| crystal | space group | case | functional | remark | result | experimental value |
|---|---|---|---|---|---|---|
| Cs3BrI2 | Cmmm | - | MACE-MPA-0 (machine-learned potential) | - | bulk modulus B_0 10 GPa | - |
| GaAlAsSb | #160 | (11-20)-oriented surface, 8.3 Å thick film | PBE0@PBE | - | calculated E_g^dir 2.318 eV | - |
| zinc-blende BeS | F-43m | (110) surface, 20.7 Å film | HSE06@PBE | - | electron affinity χ 3.22 eV | - |
| NiAg | #221 | (110)-oriented surface, 17.0 Å thick film | EAM (force field) | - | specific surface energy 1.04 J/m^2 | - |
| HfO2 | P42/nmc | (100) surface, 10.8 Å film | HSE06@PBE | - | valence band maximum below the vacuum level 7.05 eV | - |
| CdZn2O3 | #156 | (11-20)-oriented surface, 10.1 Å thick film | PBEsol+D3 | doubtful: it includes the strain energy of another functional's geometry | specific surface energy 1.15 J/m^2 | - |
| SnGeSe2 | #26 | - | LDA | - | volume per atom 23.7 Å³ per atom | - |
| lanthanum yttrium oxide | #156 | - | PET-MAD-S 1.6 (machine-learned potential) | - | volume per atom 15.0 Å³ per atom | - |
| TiPBr | #156 | C at the P position, 1 out of 9 | r2SCAN+D3(BJ) | - | lattice constant a 3.515 Å; lattice parameter c 5.982 Å; average bond length at the dopant site (3 nearest neighbors) 1.954 Å; relative variation of the volume per atom -2.274 % | - |
| Ta3MoWC5 | #44 | - | r2SCAN | - | heat of formation -0.38 eV atom⁻¹ | - |
| MgSn | - | (100)-cut slab, around 11 Å in thickness, indices relative to the ordered structure's axes, outermost Mg exchanged for Cd | PBE+SOC | - | electron work function 3.90 eV | - |
| stannite copper cadmium germanium selenide | #121 | neutral antisite Cu on the Ge sublattice, 32-atom supercell, elemental reference states | PBEsol | - | formation enthalpy 1.04 eV | - |
| Hf2CN | #166 | W at the Hf position, 1 out of 14 | r2SCAN | - | lattice constant a 3.223 Å; lattice parameter c 15.81 Å; average bond length at the dopant site (6 nearest neighbors) 2.283 Å; relative variation of the volume per atom -1.023 % | - |
| CdPSe3 | #148 | two-dimensional structure, 1 ML | PBEsol+D3 | - | valence band maximum below the vacuum level 5.52 eV | - |
| In2GaP2As | Imm2 | neutral As interstitial, 30-atom cell | LDA | doubtful | M_tot per cell 0.243 μB; largest local spin magnetic moment μ_spin 0.036 μB | - |
| rock-salt TiC | Fm-3m | (110) surface, 12.3 Å film | PBEsol | - | density of electronic states g(E) within roughly 0.2 eV on either side of the Fermi level 0.364 states/eV per atom | - |
| PdNb2O3S3 | #8 | neutral missing O atom (site 2 of 3), 27-atom supercell, elemental reference states | r2SCAN+D3(BJ) | - | formation enthalpy 3.11 eV | - |
| MgZnSSe | #156 | (11-20)-oriented surface, 4.0 Å thick film | LDA | - | valence band maximum below the vacuum level 6.59 eV | - |
| Al2Cu | #164 | neutral interstitial Cu, +2% biaxial strain in the (0001) plane (cubic {111}), 27-atom supercell, Al-rich conditions | PBE | doubtful: it includes the strain energy of another functional's geometry | formation enthalpy 1.93 eV | - |
| CuInSSe | #9 | (010)-oriented surface, 8.1 Å thick film | optB88-vdW | - | valence band maximum below the vacuum level 5.22 eV | - |
| Pt2Ge3 | #62 | (100)-oriented surface, 8.2 Å thick film | PBEsol | - | average nearest-neighbor distance 2.463 Å; slab thickness between the outermost nuclei 7.892 Å; shortest interatomic contact 2.418 Å | - |
| MoGe | #198 | - | PBE | - | lattice constant a 4.995 Å; theoretical density 8.987 g/cm^3; average nearest-neighbor distance 2.505 Å; shortest interatomic contact 2.505 Å | - |
| α-gadolinium | - | (0001)-oriented surface, 5.8 Å thick film | WC | doubtful | density of electronic states g(E) within roughly 0.2 eV on either side of the Fermi level 3.040 states/eV per atom; spin polarization near the Fermi level -39.42 % | - |
| zirconium germanate | #65 | - | MACE-MPA-0 (machine-learned potential) | - | heat of formation -2.56 eV atom⁻¹ | - |
| MgZnCl4 | - | sheet | PBE | - | lattice constant a 3.636 Å; cell parameter along the b axis 6.293 Å; average nearest-neighbor distance 2.499 Å; out-of-plane distance between the outermost atoms 2.754 Å; average bond length from Mg to its 6 closest atoms 2.520 Å | - |
| titanium dioxide(B) | - | (100)-oriented surface, 17.3 Å thick film | PBE+U | - | valence band maximum below the vacuum level 7.22 eV | TiO2 (anatase, I41/amd): ionisation energy 7.3 eV (valence band maximum relative to vacuum) |
| La3Co4Sn13 | Pm-3n | In substituting for Sn (12-fold site), 1 in 26 | PBEsol | - | substitution energy E_sub 0.08 eV | - |
| BiSbTe3 | R-3m | P substituting for Te (next to 3 Sb), 16.7% P | LDA (VWN) | - | calculated occupied-unoccupied gap 0.000 eV | - |
| WSeTe | P-6m2 | - | PBE | - | calculated maximum bandgap in the neighbourhood of the Fermi energy 0.632 eV; calculated occupied-unoccupied gap 0.632 eV | - |
| SrNi2As2 | #139 | neutral interstitial As, +1.2% biaxial epitaxial strain on (001) (ordered-phase indexing), 25-atom simulation cell | PBE | - | density of electronic states g(E) within roughly 0.4 eV on either side of the Fermi level 0.609 states/eV per atom | - |
| Sr2AsF | #123 | ε_biaxial = -3%, strain plane (001) in the ordered-cell basis | PBEsol | - | calculated occupied-unoccupied gap 0.023 eV | - |
| CoAg | #187 | - | RPBE | - | polycrystalline P-wave velocity 4.286 km s⁻¹; transverse elastic wave velocity in the polycrystal 2.140 km s⁻¹; Debye temperature from elastic wave velocities 288.2 K | - |